[r2SCAN] Zn2V2O7 (space group Fd-3m): density = 5.08 g/cm³, energy above competing phases = 209 meV/atom, cohesive energy = 4.96 eV/atom
[r2SCAN] monoclinic Ti3Nb2MoB4 (space group #10): density = 6.52 g/cm³, energy above competing phases = 22 meV/atom, cohesive energy = 6.44 eV/atom, states at Fermi level = 0.52 per eV per atom
[r2SCAN] tetragonal ErMo2Al4 (space group #139): density = 6.51 g/cm³, energy above competing phases = 3 meV/atom, states at Fermi level = 0.44 per eV per atom
[r2SCAN] monoclinic KTbGeS4 (space group #4): density = 3.69 g/cm³, energy above competing phases = -23 meV/atom
[HSEsol] monoclinic Sr8Ca15CrSb16 (space group #8): density = 3.92 g/cm³, energy above competing phases = 33 meV/atom
[r2SCAN] monoclinic LaNi3CuZn (space group #10): density = 8.31 g/cm³, energy above competing phases = 4 meV/atom, cohesive energy = 4.16 eV/atom, states at Fermi level = 0.33 per eV per atom
[r2SCAN] monoclinic Ni2FeSe4 (space group #12): density = 6.50 g/cm³, energy above competing phases = 48 meV/atom, cohesive energy = 3.78 eV/atom, states at Fermi level = 0.44 per eV per atom
[r²SCAN+U] monoclinic Cu8Al15VO32 (space group #12): density = 4.65 g/cm³, energy above competing phases = 55 meV/atom
[r2SCAN] cubic Ta3Co (space group #223): density = 15.45 g/cm³, energy above competing phases = 95 meV/atom, cohesive energy = 7.19 eV/atom, states at Fermi level = 0.50 per eV per atom
[r²SCAN+rVV10] cubic ThRh3C (space group #221): density = 12.13 g/cm³, cohesive energy = 6.75 eV/atom, states at Fermi level = 1.059 per eV per atom
[r2SCAN] tetragonal Ba2SrIn2O6 (space group #139): density = 6.26 g/cm³, energy above competing phases = -1 meV/atom, cohesive energy = 4.95 eV/atom
[r2SCAN] hexagonal Zr5Al4 (space group #193): density = 5.24 g/cm³, energy above competing phases = 64 meV/atom, cohesive energy = 5.21 eV/atom, states at Fermi level = 0.68 per eV per atom
[r²SCAN+rVV10] orthorhombic Y4SiTe3 (space group #65): density = 5.64 g/cm³, energy above competing phases = 9 meV/atom, cohesive energy = 5.19 eV/atom, states at Fermi level = 0.39 per eV per atom
[r²SCAN+rVV10] monoclinic Ag2Al2Te3Se (space group #5): density = 5.30 g/cm³, energy above competing phases = 15 meV/atom, cohesive energy = 3.47 eV/atom
[r2SCAN] trigonal Fe2Zn5 (space group #156): density = 7.65 g/cm³, energy above competing phases = 15 meV/atom, cohesive energy = 2.40 eV/atom, states at Fermi level = 0.32 per eV per atom
[r²SCAN+rVV10] cubic Ce3TlO (space group #221): density = 8.83 g/cm³, energy above competing phases = -19 meV/atom, cohesive energy = 5.11 eV/atom, states at Fermi level = 1.06 per eV per atom
[r2SCAN] orthorhombic UTaO5 (space group #17): density = 8.42 g/cm³, energy above competing phases = 20 meV/atom, cohesive energy = 7.26 eV/atom
[r2SCAN] Ba3CoO5 (space group Pnma): density = 5.81 g/cm³, energy above competing phases = 15 meV/atom, cohesive energy = 5.18 eV/atom
[r2SCAN] monoclinic SrGa2As2 (space group #10): density = 5.13 g/cm³, energy above competing phases = -21 meV/atom, cohesive energy = 3.43 eV/atom; vs observed: density = 5.175 g/cm³ (monoclinic, 200 K, X-ray density)
[r2SCAN] tetragonal Ac3VN5 (space group #140): density = 8.98 g/cm³, energy above competing phases = -51 meV/atom, cohesive energy = 5.71 eV/atom, states at Fermi level = 0.32 per eV per atom
[r2SCAN] CaCd2P2 (space group P-3m1): density = 4.84 g/cm³, energy above competing phases = -102 meV/atom, cohesive energy = 2.92 eV/atom; vs observed: density = 4.87 g/cm³ (CaAl2Si2 type, X-ray density, X-ray diffraction)
[r2SCAN] hexagonal SrIn2O4 (space group #182): density = 5.01 g/cm³, energy above competing phases = 372 meV/atom, cohesive energy = 4.43 eV/atom
[r²SCAN+rVV10] orthorhombic Sb2Se3 (space group Pnma): density = 5.72 g/cm³, energy above competing phases = -51 meV/atom, cohesive energy = 3.01 eV/atom; vs observed: density = 5.81 g/cm³ (300 K), cohesive energy = 2.82 eV per atom (heats of formation)
[r2SCAN] tetragonal MgCu8 (space group #139): density = 8.16 g/cm³, energy above competing phases = 32 meV/atom, cohesive energy = 3.66 eV/atom, states at Fermi level = 0.28 per eV per atom
[r2SCAN] BaLaCuS3 (space group Pnma): density = 5.07 g/cm³, energy above competing phases = -49 meV/atom, cohesive energy = 5.12 eV/atom
[r2SCAN] hexagonal LiSrP (space group #194): density = 3.13 g/cm³, energy above competing phases = -69 meV/atom, cohesive energy = 3.41 eV/atom
[r²SCAN+U] orthorhombic Ni5GeO4(BO3)2 (space group #62): density = 5.46 g/cm³, energy above competing phases = -25 meV/atom
[r2SCAN] orthorhombic SrCaMgP2 (space group #36): density = 2.82 g/cm³, energy above competing phases = 55 meV/atom, cohesive energy = 3.69 eV/atom
[r²SCAN+rVV10] trigonal ordered MoTe1.5Se0.5 (space group #156): density = 7.44 g/cm³, energy above competing phases = 21 meV/atom, cohesive energy = 4.10 eV/atom
[r2SCAN] Ba3Sc2O6 (space group I4/mmm): density = 5.39 g/cm³, cohesive energy = 6.16 eV/atom
[r2SCAN] monoclinic Cu7Al3 (space group #12): density = 7.13 g/cm³, energy above competing phases = 25 meV/atom, cohesive energy = 4.00 eV/atom, states at Fermi level = 0.25 per eV per atom
[r²SCAN+rVV10] monoclinic Pr3Si2S8Br (space group #15): density = 4.10 g/cm³, energy above competing phases = -26 meV/atom; vs observed: density = 4.168 g/cm³ (single crystal, X-ray density)